Computed values

Remeika phase La3Rh4Sn13, 119Sn Mössbauer spectrum by r2SCAN -> average isomer shift relative to CaSnO3 or SnO2 2.17 mm/s
Rh1 Sn8 Y4 (Pmm2), 119Sn Mössbauer spectrum by r2SCAN -> average isomer shift relative to CaSnO3 or SnO2 2.07 mm/s
Bi2Sn2O7 (bismuth stannate) (Cc), 119Sn Mössbauer spectrum by r2SCAN -> average isomer shift relative to CaSnO3 or SnO2 0.09 mm/s
C3 Mo2 Sn3 Zr4 (C2/c), 119Sn Mössbauer spectrum by r2SCAN -> average isomer shift relative to CaSnO3 or SnO2 2.00 mm/s
Ir3 La2 Pd1 Sn4 (P-4m2), 119Sn Mössbauer spectrum by r2SCAN -> average isomer shift relative to CaSnO3 or SnO2 1.57 mm/s
Ag1 Cu3 Sn4 Sr2 (P-4m2), 119Sn Mössbauer spectrum by r2SCAN -> average isomer shift relative to CaSnO3 or SnO2 1.97 mm/s
As3 Se1 Sn4 (C2/m), 119Sn Mössbauer spectrum by r²SCAN+rVV10 -> average isomer shift relative to CaSnO3 or SnO2 2.76 mm/s
Pd4 Sn7 Sr3 (C2/m), 119Sn Mössbauer spectrum by r2SCAN -> average isomer shift relative to CaSnO3 or SnO2 2.11 mm/s
Sr2Pd4GaSn3 (P-4m2), 119Sn Mössbauer spectrum by r2SCAN -> average isomer shift relative to CaSnO3 or SnO2 1.83 mm/s
As1 P1 Sn2 (Amm2), 119Sn Mössbauer spectrum by r2SCAN -> average isomer shift relative to CaSnO3 or SnO2 2.44 mm/s
La2Ni4CuSn3 (P-4m2), 119Sn Mössbauer spectrum by r2SCAN -> average isomer shift relative to CaSnO3 or SnO2 1.71 mm/s
AgAu2Sn3 (Pnma), 119Sn Mössbauer spectrum by r2SCAN -> average isomer shift relative to CaSnO3 or SnO2 2.52 mm/s
Au1 Sn3 Ti5 (Ima2), 119Sn Mössbauer spectrum by r2SCAN -> average isomer shift relative to CaSnO3 or SnO2 1.70 mm/s
S3 Se2 Sn6 Te1 (C2/m), 119Sn Mössbauer spectrum by r²SCAN+rVV10 -> average isomer shift relative to CaSnO3 or SnO2 3.53 mm/s
Ru3 Sn2 Ta2 (R3m), 119Sn Mössbauer spectrum by r2SCAN -> average isomer shift relative to CaSnO3 or SnO2 1.30 mm/s
La4 Rh1 Sn2 (P21/m), 119Sn Mössbauer spectrum by r2SCAN -> average isomer shift relative to CaSnO3 or SnO2 1.88 mm/s
S1 Sb1 Sn4 Te2 (P2/m), 119Sn Mössbauer spectrum by r²SCAN+rVV10 -> average isomer shift relative to CaSnO3 or SnO2 3.23 mm/s
Ru3Sn2S2 (R-3m), 119Sn Mössbauer spectrum by r2SCAN -> average isomer shift relative to CaSnO3 or SnO2 1.91 mm/s
Co7 Sn6 Ti4 (R-3m), 119Sn Mössbauer spectrum by r2SCAN -> average isomer shift relative to CaSnO3 or SnO2 1.64 mm/s
LaPd2Sn3 (Pbcm), 119Sn Mössbauer spectrum by r2SCAN -> average isomer shift relative to CaSnO3 or SnO2 1.97 mm/s
Al1 Ba2 Sn2 (C2/m), 119Sn Mössbauer spectrum by r2SCAN -> average isomer shift relative to CaSnO3 or SnO2 1.97 mm/s
Si1 Sn3 V12 (Pmmm), 119Sn Mössbauer spectrum by r2SCAN -> average isomer shift relative to CaSnO3 or SnO2 1.45 mm/s
Bi2 Sn2 Sr1 (P21/m), 119Sn Mössbauer spectrum by r²SCAN+rVV10 -> average isomer shift relative to CaSnO3 or SnO2 2.64 mm/s
O6 Sn3 W1 (C2/c), 119Sn Mössbauer spectrum by r²SCAN+rVV10 -> average isomer shift relative to CaSnO3 or SnO2 3.14 mm/s